[r2SCAN ΔSCF] amorphous InGaZnO4 with a low mass density of 4.75 g cm⁻³, In atom (with a share of the trapped electrons; neighbours O at 2.20, 2.21 and 2.22 Å; nearest metal In at 2.81 Å; 2.24 Å from the defect) at an O vacancy (charge 0; the missing O was bonded to 3 In and 1 Ga; nearest metals In at 2.0 Å, Ga at 2.0 Å, In at 2.2 Å, In at 2.5 Å and Zn at 3.5 Å) (remark: not checked against measurements; a learned potential made the glass): In 3d core-level binding energy shift relative to the In average in the defect-free film = 0.20 eV
[r2SCAN ΔSCF] bixbyite In2O3 (Ia-3, No. 206), point defect Ag_In, charge +2, on the In site with 6 O at 2.18 Å, atom: In with 6 O at 2.12 to 2.29 Å, 3.4 Å from the defect (remark: such values missed their lab check, which had only other elements): In 3d BE shift referenced to the same crystallographic site in the pristine host = 0.67 eV, In 3d XPS chemical shift vs. the mean of all indium sites in the defect-free crystal = 0.68 eV, initial-state contribution to the In 3d core-level shift relative to the same site in the perfect crystal = 0.75 eV, final-state term of the In 3d CLS (referenced to the equivalent site in the defect-free bulk) = -0.08 eV